DD-r2SCAN gives a complex of a H interstitial and a N dopant on an O site (Hᵢ–N_O) in monoclinic Ga₂O₃ (in its lowest form at each charge) (remark: the pair may not be bound; the supercell may bias an open shell's anisotropy; not checked against measurements) a change in formation energy per unit tensile biaxial strain in the (001) plane for charge state +3 with the Fermi level at the valence band maximum of -57 meV/% and a linear coefficient of E_f(ε) for uniaxial stress in the [100] direction, ε > 0 in tension, charge state +3, εF at the VBM of 59 meV/%.
HSEsol gives an In dopant on a Sn site (InSn) in rutile SnO₂ (in its lowest form at each charge) (remark: the supercell may bias an open shell's anisotropy; not checked against measurements) a strain derivative of the formation energy in charge state 0 under tensile biaxial strain in the (001) plane of -83 meV/% and a strain derivative of the defect formation energy under uniaxial tension along [100], charge state 0 of -16 meV/%.
hybrid DFT (HSE06) predicts that a complex of a N dopant on an O site and a Mg dopant on a Hf site (NO–MgHf) in monoclinic HfO₂ (P2₁/c) (in its lowest form at each charge) (remark: the supercell may bias an open shell's anisotropy; not checked against measurements) has a change in formation energy per unit tensile biaxial strain in the (001) plane for charge state +2 with the Fermi level at the valence band maximum of -109 meV/% and a linear coefficient of E_f(ε) for uniaxial stress in the [100] direction, ε > 0 in tension, charge state +2, εF at the VBM of -21 meV/%.
hybrid DFT (HSE06) predicts that Mn on Si's site in β-Si3N4 (P63/m) (in its lowest form at each charge) (remark: the supercell may bias an open shell's anisotropy; not checked against measurements) has a change in formation energy per unit tensile biaxial strain in the (001) plane for charge state -1 with the Fermi level at the valence band maximum of -153 meV/%, a lowest slope of formation energy vs. tensile strain among defect orientations, uniaxial stress along [100], charge -1, Fermi level at the valence band maximum of -79 meV/% and a strain coefficient of the formation energy (tension positive) for uniaxial loading along [100] with free lateral relaxation, most positive over orientations, charge -1, Fermi level at EV of 8 meV/%.
hybrid DFT (HSE06) predicts that a complex of a Mg dopant on an Al site and a F dopant on an O site (MgAl–FO) in corundum (Al₂O₃) (in its lowest form at each charge) (remark: the supercell may bias an open shell's anisotropy; not checked against measurements) has a change in formation energy per unit tensile biaxial strain in the (001) plane for charge state +1 with the Fermi level at the valence band maximum of -86 meV/%, a lowest slope of formation energy vs. tensile strain among defect orientations, uniaxial stress along [100], charge +1, Fermi level at the valence band maximum of -49 meV/% and a strain coefficient of the formation energy (tension positive) for uniaxial loading along [100] with free lateral relaxation, most positive over orientations, charge +1, Fermi level at EV of -8 meV/%.
hybrid DFT (HSE06) predicts that F on O's site next to N on O's site in monoclinic ZrO2 (P21/c) (in its lowest form at each charge) (remark: the supercell may bias an open shell's anisotropy; unreliable, as a carrier is only weakly bound; not checked against measurements) has a change in formation energy per unit tensile biaxial strain in the (001) plane for charge state -1 with the Fermi level at the valence band maximum of -97 meV/% and a linear coefficient of E_f(ε) for uniaxial stress in the [100] direction, ε > 0 in tension, charge state -1, εF at the VBM of -73 meV/%.
hybrid DFT (HSE06) gives an oxygen divacancy (VO–VO) in MgO (in its lowest form at each charge) (remark: the supercell may bias an open shell's anisotropy; not checked against measurements) a (dE_f/dε_∥)_min over orientations, (001) biaxial strain, tension positive, q = +1, EF = E_VBM of -70 meV/%, an upper bound over defect orientations of the formation energy change per unit tensile biaxial strain in the (001) plane, charge +1, Fermi level at VBM of -52 meV/%, a lowest slope of formation energy vs. tensile strain among defect orientations, uniaxial stress along [110], charge +1, Fermi level at the valence band maximum of -33 meV/% and a strain coefficient of the formation energy (tension positive) for uniaxial loading along [110] with free lateral relaxation, most positive over orientations, charge +1, Fermi level at EV of -19 meV/%.
DFT (r2SCAN) gives a Ni dopant on an In site (NiIn) in c-In₂O₃ (in its lowest form at each charge) (remark: the supercell may bias an open shell's anisotropy; not checked against measurements) a minimum dE_f/dε over defect orientations for biaxial tensile strain in the (001) plane, charge state 0 of 73 meV/%, a max. slope of formation energy vs. (001) biaxial tensile strain across orientational variants of the defect, charge 0 of 119 meV/%, a minimum ∂E_form/∂ε over orientations, uniaxial tension along [110] with lateral relaxation, charge state 0 of 7 meV/% and a strain derivative of the defect formation energy for uniaxial stress along [110] (tensile strain positive), charge state 0, maximum over defect orientations of 72 meV/%.